DFT results

Calculations on the recoil ejection of AlF from the surface of F/Al(110) at a coverage of 6.7 atoms/nm² (outward-normal kick to the whole AlF group incl. shared ligands, 7 Al-Al and 1 F-Al bonds to the surface, Al 3.85 Å below the highest atom, 0.90 nm² cell, 0 K, single trajectory at 4.446 eV recoil) with r²SCAN molecular dynamics yield a spin magnetic moment within the atom-centered spheres of the AlF at 226.79 fs into the trajectory of 0.00 Bohr magnetons, a spin magnetic moment within the atom-centered spheres of the AlF at 295.44 fs into the trajectory of 0.00 Bohr magnetons, a spin magnetic moment within the atom-centered spheres of the AlF at 383.71 fs into the trajectory of 0.00 Bohr magnetons, a spin magnetic moment within the atom-centered spheres of the AlF at 485.05 fs into the trajectory of 0.00 Bohr magnetons and a spin magnetic moment within the atom-centered spheres of the AlF at 576.58 fs into the trajectory of 0.00 Bohr magnetons.